compound, case, method, remark, result
gaseous TiBr(NMe2)3, -, PBE0-D3(BJ), -, electric dipole moment 3.72 D; highest occupied molecular orbital (HOMO) energy -6.58 eV; calculated E_LUMO − E_HOMO 5.70 eV; zero-point vibrational correction 647.1 kJ/mol; entropy at 298 K and standard pressure 550 J/(mol K); harmonic IR peak position of the most intense band 2984 cm-1
indium-doped wurtzite AlN (33.3% of cation sites), "(0001) film at -3% biaxial strain, one quasi-random Al32In16N48 cell, single domain", DFT (PBEsol), not checked against measurements, elastic stiffness constant C11 345 GPa; elastic stiffness constant C12 159 GPa; elastic stiffness constant C13 110 GPa; elastic stiffness constant C33 381 GPa; elastic stiffness constant C44 72 GPa
CO on Mo(111), -, detailed balance with unit sticking on rev-vdW-DF2, this method missed its lab check on binding energies, log10(kd/s⁻¹) for desorption at 200 °C -5.0; log10(kd/s⁻¹) for desorption at 300 °C -1.3; log10(kd/s⁻¹) for desorption at 400 °C 1.3
TiN(100) (clean surface), "reaction Ru(C6H6)(chd) → Ru(chd)* + C6H6* (Ru(C6H6)(chd) = (benzene)(1,3-cyclohexadiene)ruthenium) at a full inhibitor layer of acetylacetone (enol) (bound by Hacac → C5H7O2* + ½ H2; 3.4 per nm²), less one molecule per cell,, 1.78 nm² cell, gas at 10 Pa", transition-state theory on optB88-vdW//r²SCAN+rVV10, "not checked against measurements; from a constrained structure, not a true saddle; with estimated vibrations", "lg(k_rev/s⁻¹), T = 250 °C 6.6"